{"compound": "N1 V2", "space_group": "P3̄1m", "system": "Pd solute, rich limits set by the pure elements or spontaneous vacancies, ignoring other compounds", "method": "PBEsol on r2SCAN geometries", "remark": "the same calculation in r2SCAN missed its lab check", "equilibrium activation energy of diffusion by V vacancies, from its most stable site (V-rich) [eV]": 5.37, "equilibrium activation energy of diffusion by V vacancies, from its most stable site (N-rich) [eV]": 3.69}
{"compound": "MgO", "space_group": "Fm-3m", "system": "Li on Mg's site next to Sc on Mg's site, charge +1, spin 1/2, about Cs symmetry", "method": "HSE06", "remark": "HSE06, which gave the structure, may spread the hole too far", "net spin on all the Li atoms [electrons]": 0.00, "net spin on all the Mg atoms [electrons]": -0.03, "net spin on all the O atoms [electrons]": 1.03, "net spin on all the Sc atoms [electrons]": 0.00}
{"compound": "Mo(110)-(2×1)-O (θ = 1/2, 3-fold hollow sites)", "system": "C atom (bonded to H, 2 C and Hf; one of 10 alike) of intact adsorbed HfCp2Cl2, coverage 0.89 per nm²", "method": "r2SCAN+rVV10", "bond length C-H [Å]": 1.08, "bond length C-C [Å]": 1.42, "bond length C-Hf [Å]": 2.50, "height above the adsorbate-free surface's top heavy atom [Å]": 3.9}
{"compound": "the aqueous cleavage of the Si-H bond of Si-H at a corner of a ten-atom cage cut from silicon and capped with H, as on a (111) face (a cluster model of silicon) by OH⁻ with N(CH3)4⁺", "system": "3 further explicit waters, etchant at 1 mol/L, its parts already together, an alternative to the lowest path found, associative path", "method": "PBE0-D3(BJ)/SMD//B3LYP-D4", "remark": "this method missed its lab check", "Gibbs energy barrier at 25 °C (largest rise from the reactants or any minimum reached first) [kJ/mol]": 73.5}
{"compound": "hydroxylated (101) face of α-cristobalite SiO₂ with 4.9 OH nm⁻² present as single silanols", "system": "band of the Si-O stretch of OH bonded to Si (mixed with the bend of OH bonded to Si; motion of the slab's own bonds; 5 modes per cell) at the reacting site before the step O-H* + Hf(NEtMe)4 → O-Hf(NEtMe)3* + HNEtMe, 1.6 nm² cell", "method": "PBEsol", "remark": "such values missed their lab check in r2SCAN+rVV10", "harmonic wavenumber (intensity-weighted mean) [cm-1]": 905}
{"compound": "freestanding (101̄0)-oriented film of wurtzite ZnO (P63mc, 6 cation layers thick)", "system": "2×1 cell, bare, doped with 1 Mg for Zn per 34 Å² cell, dopants in the outermost cation layer", "method": "one-shot HSE06 on r2SCAN+rVV10 orbitals and geometries", "remark": "not checked against measurements", "solution energy (taking up rock-salt MgO and giving off wurtzite ZnO) [eV per Mg]": 0.169}
{"compound": "gaseous WCp2H2", "system": "name: bis(cyclopentadienyl)dihydridotungsten", "method": "binary-encounter-Bethe (BEB) theory on G0W0 levels//ωB97X-D3(BJ)", "remark": "not checked against measurements", "total electron-impact ionization cross section at 50 eV [Å²]": 31.8, "total electron-impact ionization cross section at 70 eV [Å²]": 32.8, "total electron-impact ionization cross section at 100 eV [Å²]": 31.3, "total electron-impact ionization cross section at 200 eV [Å²]": 24.3, "total electron-impact ionization cross section at 500 eV [Å²]": 14.0, "total electron-impact ionization cross section at 1000 eV [Å²]": 8.43}
{"compound": "Hf silicate Hf-O scission by OH⁻ (Hf(OSiH₃)₂(OH)-OSiH₃ cluster, aqueous phase)", "system": "3 further explicit waters, etchant at 1 mol/L, hydrolysis", "method": "ωB97M-V/C-PCM//B3LYP-D4", "remark": "this method missed its lab check; the metal has fewer neighbors than in many solids, so may react far more easily than its film; the metal may hold too few waters; ωB97M-V's barriers on metals are below measured ones; forms with a further bridge, which can be much lower, were left out", "Gibbs energy barrier at 25 °C (largest rise from the reactants or any minimum reached first) [kJ/mol]": 71.1, "log10 of the Eyring rate per bond in s⁻¹ (25 °C, 1 mol/L of etchant)": 0.3}
{"compound": "added tungsten atom in borosilicate glass with B:Si = 4:15", "system": "charge +1, Fermi level at mid-gap, mean over cells' lowest sites", "method": "HSE06 on r2SCAN geometries", "remark": "not checked against measurements; the glass is a bond-switching model", "solution energy (against a free W atom) [eV]": -1.82}
{"compound": "F adatom on Si-terminated tetragonal WSi₂(112) at an initial O coverage of 4.8 nm⁻²", "system": "1.24 nm² cell", "method": "rev-vdW-DF2", "remark": "this method missed its lab check on clean surfaces; the surface itself rearranges", "adsorption energy (negative if bound) [eV]": -5.91, "change in adsorption energy from the clean surface (positive if weaker) [eV]": -0.25}
{"compound": "non-crystalline In–Ga–Zn oxide with [In]:[Ga]:[Zn] = 4:1:1", "system": "Ga atom (with a share of the trapped electrons; neighbours O at 1.86, 1.91 and 1.92 Å; nearest metal Zn at 2.41 Å; 1.97 Å from the defect) at an O vacancy (charge 0; the missing O was bonded to 2 In, 1 Ga and 1 Zn; nearest metals Zn at 1.7 Å, Ga at 2.0 Å, In at 2.4 Å, In at 2.6 Å and Ga at 3.2 Å)", "method": "LAK ΔSCF on r2SCAN geometries", "remark": "not checked against measurements; a learned potential made the glass", "core-level Ga 2p binding-energy shift (relative to its element's mean in the defect-free film) [eV]": -0.91}
{"compound": "c-BN", "system": "Ni substituting for B, net spin 3 μB at charge 0 and 2 μB at charge -1", "method": "HSE06", "mass-weighted displacement ΔQ between the charge states (0/-1) [amu^½ Å]": 0.70, "largest displacement of an atom between the charge states (0/-1) [Å]": 0.09}
{"compound": "reaction RuO(PhEt)* → Ru(PhEt)* + O* on Ru(10-11)", "system": "PhEt: ethylbenzene", "method": "harmonic transition-state theory on rev-vdW-DF2", "remark": "this method missed its lab check on barriers; an adsorbate's ring lies on the surface, and has nearly left its metal", "log10 of the forward rate constant in s⁻¹ (200 °C)": 8.8, "log10 of the forward rate constant in s⁻¹ (300 °C)": 9.7, "log10 of the forward rate constant in s⁻¹ (400 °C)": 10.3}
{"compound": "hexagonal La2O3", "space_group": "P-3m1", "system": "Si on La's site next to interstitial H, charge +2, C1 but nearly Cs symmetry, local vibrational mode: the highest of 7, mainly a stretch of O-H", "method": "r2SCAN", "remark": "may depend on the cell's size and k-points", "share of the mode's kinetic energy (on the defect's H)": 0.94, "share of the mode's kinetic energy (on an O 0.97 Å from the defect's H)": 0.06, "angle of the motion from the c axis (for the defect's H) [degrees]": 47}
{"compound": "rearranged form of amorphous Si3N4 with F and NH", "system": "one impact of a neutral 25 eV Br atom, incident along the normal, on a line that passes 1.77 Å from H 0.7 Å above the top and 1.30 Å from N at the top, slab at 0 K", "method": "r2SCAN+rVV10 on r2SCAN geometries", "remark": "not checked against measurements; a longer run might end differently; one trajectory, not a mean; a learned potential made the glass", "lasting energy change (of the relaxed slab holding the Br and whatever left it, at rest, over the untouched slab and the free projectile) [eV]": -0.80}
{"compound": "monoclinic (P21/c) ZrO2 with La on 12.5% of the cation sites and compensating vacancies on 3.12% of the O sites", "system": "clamped to the polar phase's (001) plane at 0% biaxial strain, in its own lowest orientation, one quasi-random Zr28La4O62 cell", "method": "HSE06 on r2SCAN+rVV10 geometries", "remark": "not checked against measurements; the polar phase is strongly distorted", "energy relative to the polar Pca21 film [meV per formula unit]": -13.8}
{"compound": "short-circuited TiN(111)/Al₀.₆₇Sc₀.₃₃N(0001)/TiN(111) capacitor with a wurtzite film and Ti-terminated electrodes", "system": "8 cation planes thick, ordered alloy with zigzag chains of the rarer cation, rock-salt TiN strained to fit the film, abrupt single-domain model, with 1 N removed and 1 O added for each outermost cation at its top interface, polarized toward the top interface", "method": "PBEsol on r2SCAN+rVV10 geometries", "remark": "not checked against measurements; the electrode is strained by up to 5.6%; a band edge is near the Fermi level in r2SCAN+rVV10, so carriers may spill into the film", "out-of-plane electric field in the film (negative if it opposes the polarization) [MV/cm]": -2.2}
{"compound": "N on Si's site near the interface of pseudomorphic Si0.5Ge0.5 on Si(001)", "system": "3.1 Å into the Si from interface 1", "method": "r2SCAN", "remark": "one site in one model; the same calculation in HSE06 missed its lab check", "transition level above valence band of Si0.5Ge0.5 (0/-1) [eV]": 0.17}
{"compound": "the reaction H2* → 2 H* on Al-terminated γ-TiAl(110) precovered with 13.9 N per nm²", "system": "1.37 nm² cell", "method": "harmonic transition-state theory on r2SCAN+rVV10//rev-vdW-DF2", "remark": "the same calculation in rev-vdW-DF2 missed its lab check on clean surfaces' barriers; the layer has a lower arrangement that the search missed; the surface itself rearranges; counts from the reactant's rearranged layer; the top may be too high, as its layer is in a higher form than the reactant's; may include a further rebuilding of the surface; a lower path may have been missed; the slab's lower magnetic state isn't used", "log10 of the reaction probability per collision from the gas (300 °C, if the layer doesn't block it)": -4.7}
{"compound": "non-crystalline In–Ga–Zn oxide with [In]:[Ga]:[Zn] = 1:3:6", "system": "Zn atom (neighbours O at 1.88, 1.93 and 2.00 Å; nearest metal Zn at 2.63 Å; 1.56 Å from the defect) at an O vacancy with one H 4.0 Å away (charge 0; as H on metal; the missing O was bonded to 1 Ga and 3 Zn; the metals nearest to the vacant site are Zn at 1.6 Å, Zn at 1.7 Å, Zn at 1.8 Å, Zn at 3.5 Å and Zn at 3.5 Å)", "method": "LAK on r2SCAN geometries", "remark": "a learned potential made the glass; this form is never the stable one in HSE06", "net s spin on the atom (in its PAW sphere) [electrons]": 0.011, "net p spin on the atom (in its PAW sphere) [electrons]": 0.035, "net d spin on the atom (in its PAW sphere) [electrons]": 0.028}
{"compound": "cubic Y₂O₃", "system": "vacancy on the Y sublattice, on the Y site with 6 O neighbours at a mean 2.28 Å, net spin 2 μB at charge +1 and 1 μB at charge 0", "method": "DD-r2SCAN", "mass-weighted displacement ΔQ between the charge states (+1/0) [amu^½ Å]": 2.75, "largest displacement of an atom between the charge states (+1/0) [Å]": 0.18}
{"compound": "non-crystalline In–Ga–Zn oxide with [In]:[Ga]:[Zn] = 3:2:1", "system": "O atom (bonded to 3 In and 1 Ga at 2.02 to 2.25 Å), defect-free, quenched sample 4", "method": "r2SCAN with semicore states", "remark": "such values missed their lab check; a learned potential made the glass", "quadrupole coupling C_Q of ¹⁷O [MHz]": -2.32}
{"compound": "Hf₂Si₂O₅N₂ with an amorphous structure", "system": "reaction Si-N + H2 → Si-H + H-N of one molecule with one Si-N bond, lowest found in a search over such bonds", "method": "r2SCAN+rVV10", "remark": "this method missed its lab check on reaction energies; a learned potential made the glass; the search is unsure in glasses with a metal", "reaction energy (from the free gas and the empty glass, negative if favourable) [eV]": -1.25}
{"compound": "monoclinic Ga₂O₃", "system": "Hf substituting for Ga next to a H interstitial, charge 0, on the Ga site with 6 O at 1.94 to 2.07 Å, atom: O with 2 Ga at 1.86 to 1.87 Å and 1 Hf at 2.05 Å, 2.1 Å from the defect", "method": "PBEsol ΔSCF on r2SCAN geometries", "remark": "such values missed their lab check", "core-level O 1s binding-energy shift (relative to the same site in the perfect crystal) [eV]": 0.25, "core-level O 1s binding-energy shift (relative to the mean over O's sites in the perfect crystal) [eV]": 0.35}